First-principles data

1. Y₂BiSb (I4₁/amd, tetragonal): r²SCAN+rVV10 average net Bader charge per Y atom 1.72 e, average net Bader charge per Bi atom -1.68 e, average net Bader charge per Sb atom -1.77 e
2. ScRh₂Sn (P4/mmm, tetragonal): r²SCAN average net Bader charge per Sc atom 1.61 e, average net Bader charge per Rh atom -0.98 e, average net Bader charge per Sn atom 0.35 e
3. Na4CrIr3S8 (R-3m): r²SCAN average net Bader charge per Na atom 0.86 e, average net Bader charge per Cr atom 1.40 e, average net Bader charge per Ir atom 0.59 e, average net Bader charge per S atom -0.83 e
4. C₂₀H₃₀Br₂Th (Fmm2, orthorhombic): r²SCAN+rVV10 average net Bader charge per Th atom 2.30 e, average net Bader charge per C atom -0.09 e, average net Bader charge per H atom 0.03 e, average net Bader charge per Br atom -0.66 e
5. InAl₂B₂₈ (P1, triclinic): r²SCAN average net Bader charge per In atom 1.21 e, average net Bader charge per Al atom 2.39 e, average net Bader charge per B atom -0.21 e
6. Ag₂SiTe₃ (Cc, monoclinic): r²SCAN+rVV10 average net Bader charge per Ag atom 0.15 e, average net Bader charge per Si atom 0.83 e, average net Bader charge per Te atom -0.38 e
7. Ac₅GaTe₈ (I-4, tetragonal): r²SCAN+rVV10 average net Bader charge per Ga atom 0.47 e, average net Bader charge per Ac atom 1.88 e, average net Bader charge per Te atom -1.24 e
8. LiTiVO₅ (C2/c, monoclinic): r²SCAN average net Bader charge per Li atom 0.93 e, average net Bader charge per Ti atom 2.39 e, average net Bader charge per V atom 2.29 e, average net Bader charge per O atom -1.12 e